crystal	system	functional	remark	work function [eV]
Co2AsTe2	isolated sheet, 2L, parallel, top-layer Te over bottom-layer Co	HSE06+D3(BJ)	doubtful	5.02
Mn2Ga2Se5	sheet, two layers, turned 180°, Se over a deeper Se	r²SCAN	-	4.05